Simulation summary

| crystal | space group | case | method | remark | result | observed |
|---|---|---|---|---|---|---|
| Zr4InN2 | Cmcm | Ga substituting for In, 1 in 4 | PET-OMat-S (machine-learned potential) | - | ΔE_sub -0.94 eV | - |
| ordered Sr₂AsCl₀.₅Br₀.₅ | P2/m, #10 | - | HSE06 hybrid DFT | - | bulk modulus 29 GPa | - |
| Ge5Si5C2 | P1 | - | r2SCAN meta-GGA | - | electronic density of states near the Fermi level (within about 0.4 eV) 0.108 states/eV per atom | - |
| CaSc₂Zn₉ | C2/m, #12 | substitutional gold impurity at the zinc site (site 2 of 3), 1 in 27 | mBEEF | - | electronic density of states near the Fermi level (within about 0.4 eV) 0.550 states/eV per atom | - |
| Fe₃RhCo₂ | P4/mmm, #123 | (110) surface plane, 8.1 Å film | GGA-PBEsol | - | mean nearest-neighbour distance 2.398 Å; vertical distance between the film's topmost and bottommost nuclei 6.134 Å; closest atom–atom distance 2.313 Å | - |
| cubic rubidium manganese trichloride | - | - | GGA-PBEsol | - | a-axis lattice constant 4.951 Å | a = 5.058 Å (cubic perovskite, high-pressure phase quenched to ambient conditions) |
| Hf₆C₅O | C2/m, #12 | (010) surface plane, 14.6 Å film | HSEsol | - | computed band gap 0.00 eV | - |
| HfTi₂C | Cmmm, #65 | (100) surface plane, 11.4 Å film | HSE06 hybrid DFT | - | electronic density of states near the Fermi level (within about 0.2 eV) 0.643 states/eV per atom | - |
| TaMo2ReSe8 | Pmm2 | neutral Mo vacancy (site 1 of 2), 24-atom cell | rVV10 | doubtful | net spin magnetic moment per cell 0.000 μ_B | - |
| Fe₃Co | Cmmm, #65 | neutral cobalt monovacancy, 32-atom cell | r2SCAN+rVV10 | - | electronic density of states near the Fermi level (within about 0.4 eV) 0.509 states/eV per atom; spin polarisation near the Fermi level -49.11 %; net spin magnetic moment per cell 77.12 μ_B; maximum spin magnetic moment on a single atom 2.978 μ_B | - |
| HfTaSSe₃ | Pm, #6 | - | r2SCAN+D3(BJ) | - | mean interlayer spacing ⟨d⟩ 6.162 Å | - |
| Hf₅TiPdSb | Pmm2, #25 | - | LAK | - | electronic density of states near the Fermi level (within about 0.4 eV) 0.894 states/eV per atom | - |
| HgP₂ | P4₃2₁2, #96 | substitutional tellurium impurity at the phosphorus site (next to 2 P), 1 in 32 | GGA-PBEsol | - | ΔE_sub 1.20 eV | - |
| Fe3Ga2Ge4 | Cmcm | - | optPBE-vdW | doubtful: it includes the strain energy of another functional's geometry | formation energy from the elements -0.01 eV atom⁻¹ | - |
| CaMgGa2 | P4/mmm | - | GGA-PBEsol | - | electronic density of states near the Fermi level (within about 0.4 eV) 0.336 states/eV per atom | - |
| cotunnite hafnium oxide | Pnma, #62 | substitutional manganese impurity at the hafnium site, 1 in 8 | HSE06 hybrid DFT | doubtful | ΔE_sub 6.94 eV | - |
| TaFe2Sn | Fm-3m | neutral Fe vacancy, 32-atom cell | GGA-PBEsol | not the ground state; doubtful | electronic density of states near the Fermi level (within about 0.4 eV) 0.594 states/eV per atom; spin polarisation near the Fermi level 48.20 %; net spin magnetic moment per cell 6.076 μ_B; maximum spin magnetic moment on a single atom 0.981 μ_B | - |
| CrRu₂Sn | R3̄m, #166 | substitutional iron impurity at the chromium site, 1 in 8 | optB88-vdW | doubtful: the average over energy may be far from the value at the Fermi level itself, and can even change the other way | electronic density of states near the Fermi level (within about 0.4 eV) 0.513 states/eV per atom | - |
| Cu₃Si (tricopper silicide) | Pm3̄m, #221 | - | WC | - | electronic density of states near the Fermi level (within about 0.2 eV) 0.279 states/eV per atom; mean carrier speed at the Fermi energy 10.08 10⁵ m/s | - |
| ordered Hf₀.₅Zr₀.₅AuGe₂ | P4mm, #99 | - | r2SCAN meta-GGA | - | a-axis lattice constant 3.907 Å; unit-cell parameter c 9.423 Å | - |
| Fe9S8 | Fm-3m | - | SevenNet-l3i5 (machine-learned potential) | - | VRH shear modulus G 10.35 GPa; Young's modulus (Voigt–Reuss–Hill average) 30.38 GPa; C11 190.2 GPa; C12 138.2 GPa; C44 4.95 GPa; highest Γ-point phonon frequency of the simulation cell 411.4 cm^-1 | - |
| Ti₂In₅ | P4/mbm, #127 | - | r2SCAN+rVV10 | - | electronic density of states near the Fermi level (within about 0.4 eV) 0.622 states/eV per atom | - |
| zincblende zinc telluride | - | (110) surface plane, 8.6 Å film | DFT-LDA | - | CBM depth below vacuum 3.27 eV | ZnTe (cubic, F-43m): electron affinity 3.5 eV |
| Si₅C₃ | P3m1, #156 | (112̄0) surface plane, 7.9 Å film | MS-PBEl | - | electronic density of states near the Fermi level (within about 0.2 eV) 0.228 states/eV per atom | - |
| Sr₂Sb₂O₇ (strontium pyroantimonate) | Cmc2₁, #36 | - | SOGGA11 | doubtful: it includes the strain energy of another functional's geometry | formation energy from the elements -1.64 eV atom⁻¹ | - |
| CrPt4Ni3 | C2/m | Li substituting for Ni (next to 4 Ni and 8 Pt), 1 in 12 | optPBE-vdW | - | electronic density of states near the Fermi level (within about 0.4 eV) 1.372 states/eV per atom; spin polarisation near the Fermi level 8.64 %; net spin magnetic moment per cell 14.36 μ_B; maximum spin magnetic moment on a single atom 2.382 μ_B | - |
| LuCo₂Ge₂ | I4/mmm, #139 | - | GGA-PBEsol | - | formation energy from the elements -0.63 eV atom⁻¹ | - |
| MgPtIn | F4̄3m, #216 | (110) surface plane, 6.7 Å film | mBEEF | doubtful: it includes the strain energy of another functional's geometry | surface energy γ 0.96 J m-2 | - |
| Hg₆SeTe₅ | P2, #3 | neutral tellurium-on-mercury antisite defect (site 2 of 4), 24-atom cell, from the pure elements | WC | doubtful: it includes the strain energy of another functional's geometry | E_f 1.07 eV | - |
| CsVSe₃ | C222₁, #20 | (110) surface plane, 6.5 Å film | GGA-PBEsol | - | surface energy γ 0.13 J m-2 | - |
| Ta₃Mo₁₃ | Pm3̄m, #221 | - | MACE-MPA-0 (machine-learned potential) | - | formation energy from the elements -0.09 eV atom⁻¹ | - |
| Mo₆IrCu | Pm3̄, #200 | - | GGA-PBEsol | - | electronic density of states near the Fermi level (within about 0.4 eV) 0.988 states/eV per atom | - |